First-principles data

When Ba2CaPt7B2 (space group R-3m, No. 166) is calculated with r²SCAN, the ρλ along the worst axis is 59.6 ×10⁻¹⁶ Ω m².
When BiInS3 (space group Pnma) is calculated with r2SCAN+rVV10, the incompressibility is 44 GPa.
We ran r2SCAN+rVV10 on C17H18O3 (space group P-1) and found that its Bader partial charge averaged over C sites is 0.15 e, its Bader partial charge averaged over H sites is 0.05 e and its Bader partial charge averaged over O sites is -1.19 e.
We ran r²SCAN on Sc6SbAs2Se3 (space group C2/m, No. 12) and found that its lightness in the CIE L*a*b* color space is 62, its CIE a* is -1, its CIELAB b* (+ yellow, − blue) is -4 and its CIE 1976 a,b chroma is 4.
We ran r2SCAN+U on ScVSbO6 (space group C2/c, No. 15) and found that its distance between the nearest vanadium and oxygen atoms is 1.89 Å, its distance between the nearest antimony and oxygen atoms is 1.96 Å and its distance between the nearest scandium and oxygen atoms is 2.12 Å.
We ran r2SCAN shifted to the HSE06 gap on NaLi6TaO6 (space group R-3m, No. 166) and found that its optical absorption edge at 1 μm⁻¹ (direct transitions only) is 5.77 eV, its theoretical absorption onset energy minus bandgap is 0.27 eV, its optical absorption edge at 10 μm⁻¹ (direct transitions only) is 6.38 eV, its 589 nm absorption coefficient due to k-conserving transitions is 0.00 per μm and its limiting efficiency of a 0.5-micrometre-thick solar cell based on the direct absorption spectrum is 0.0 %.
When TlLaSe2 (space group P6_3/mmc, No. 194) is calculated with r2SCAN+rVV10 shifted to the HSE06 gap, the theoretical absorption onset energy minus bandgap is 0.88 eV, the optical absorption edge at 10 μm⁻¹ (direct transitions only) is 3.54 eV, the 589 nm absorption coefficient due to k-conserving transitions is 0.00 per μm and the limiting efficiency of a 0.5-micrometre-thick solar cell based on the direct absorption spectrum is 2.8 %.
We ran r²SCAN on Hf2TaSi2 (space group P4/mbm, No. 127) and found that its bare intraband plasma frequency ħω_p is 3.74 eV, its smallest eigenvalue of the unscreened plasma frequency tensor is 3.48 eV, its lowest plasmon frequency is 19.34 eV, its opaque-surface solar absorptance α_sol is 47 %, its luminous transmittance of a 10 nm thick film is 28 % and its spectral extent of optical hyperbolicity is 0.00 eV.
We ran r²SCAN on L12 TaCo3 (space group Pm-3m, No. 221) and found that its electric field gradient (EFG) V_zz at tantalum nuclei is 0.00 ×10²¹ V/m², its electric field gradient (EFG) V_zz at cobalt nuclei is -1.70 ×10²¹ V/m², its η_Q(Co) is 0.00, its unsigned quadrupole coupling constant (QCC) of Co is 17.2 MHz and its maximum cobalt nuclear quadrupole resonance (NQR) frequency is 3.70 MHz.
We ran r²SCAN on HfCoGa2 (space group I4mm, No. 107) and found that its average QTAIM atomic volume of Hf is 13.9 Å^3, its average QTAIM atomic volume of Co is 14.6 Å^3 and its average QTAIM atomic volume of Ga is 15.5 Å^3.
When Dy5Tc2O12 (space group C2/m, No. 12) is calculated with r²SCAN, the total moment (4f moments not included) is 0.00 μB per formula unit.
When La2CuS4 (space group P2_1/c, No. 14) is calculated with r²SCAN, the band-gap shift per unit pressure is -18.3 meV/GPa, the theoretical dE_g/d ln V is 1.16 eV, the theoretical rate of change of the minimum vertical gap with the natural logarithm of volume is 1.33 eV and the bulk modulus B is 63.7 GPa.